At the r2SCAN with semicore states level, an In atom (bonded to 6 O at 2.04 to 2.48 Å) in InGaZnO₄ in a low-density amorphous state at 5.53 g/cm³ (melt-quench model no. 5, without defects) (remark: such values missed their lab check, which had only other elements; a learned potential made the glass) shows an indium-115 quadrupolar coupling C_Q of 210 MHz.